DFT results

Within GGA-PBEsol, Mg3CdZn2O6 in P3m1 is found to have an average electron effective mass of 0.26 m_e.